First-principles data

Within DFT (r2SCAN), one niobium and one tin atom with their lattice sites swapped in tin niobium sulfide (SnNbS2) [P6_3/mmc] (charge: 0) is found to have an energy to exchange two nearby atoms of 5.37 eV.

δ-SrSiO3 was studied in DFT (r2SCAN), where its energy of formation equals -3.3 eV per atom. Measurements on SrSiO3 (C2/c) find a formation enthalpy of -1633.9 kJ/mol (298 K).

A (112) slab of La-Mg-Zn-Ga compound La2MgZn4Ga3 [P-4m2] (terminated by ZnGa over La2MgZn2Ga) was studied in DFT (r2SCAN), where its surface energy equals 1.1 J/m².

Within DFT (r2SCAN), Cu4NiSi2S7 (-111) [P1] (terminated by Si over S, from the bulk band edges) is found to have an ionization potential of 4.6 eV.

B at the Pb position in Ca-Pb compound Ca2Pb [Pnma] (in the growth limit that most favours this defect) was studied in r²SCAN with HSE06 band edges, where its formation energy with Fermi level at valence band top (charge 0) equals 2.01 eV and its formation energy with Fermi level at valence band top (charge -1) equals 2.02 eV.

N on O's site next to W on In's site in InGaZnO4 [P2/m] (an ordered alloy) was studied in hybrid DFT (HSE06) (remark: N_O–W_In(+5) is lower with its parts further apart; the host may rearrange around N_O–W_In(+5); N_O–W_In(+5) may not be converged), where its transition level above valence band (+5/+2) equals 0.46 eV and its transition level below conduction band (+5/+2) equals 2.52 eV.

P at the Ge position adjacent to Sn at the Ge position in zinc-blende Si0.5Ge0.5 (chemically ordered alloy) was studied in hybrid DFT (HSE06) (remark: P_Ge–Sn_Ge(+1) can rearrange into a lower defect; Sn_Ge(0) can rearrange into a lower defect), where its binding energy (positive if they attract) (P_Ge(+1) + Sn_Ge(0) → P_Ge–Sn_Ge(+1)) equals 0.02 eV.

The (001) surface of LaCO [C2/m] (ending in O over La) was studied in DFT (r2SCAN), where its outer atoms move out from slab middle (O) equals -0.11 Å.